Rb2HfH6 (Ama2) by r²SCAN → B/G ratio 1.93, longitudinal elastic wave velocity (v_l) 3.57 km/s, shear wave velocity 1.98 km/s, average sound speed v_avg 2.20 km/s, Debye temperature 271 K, κ_min 0.71 W/(m K)
Ba2CrPaS6 (P2_1/c) by r²SCAN → B/G ratio 2.29, longitudinal elastic wave velocity (v_l) 4.74 km/s, shear wave velocity 2.49 km/s, average sound speed v_avg 2.78 km/s, Debye temperature 285 K, κ_min 0.64 W/(m K)
ScNbN2 (P63/mmc) by r²SCAN → B/G ratio 1.37, longitudinal elastic wave velocity (v_l) 9.29 km/s, shear wave velocity 5.64 km/s, average sound speed v_avg 6.24 km/s, Debye temperature 840 K, κ_min 2.3 W/(m K)
chlorspodiosite (Ca2(PO4)Cl) by r²SCAN → B/G ratio 1.63, longitudinal elastic wave velocity (v_l) 6.63 km/s, shear wave velocity 3.85 km/s, average sound speed v_avg 4.27 km/s, Debye temperature 521 K, κ_min 1.3 W/(m K)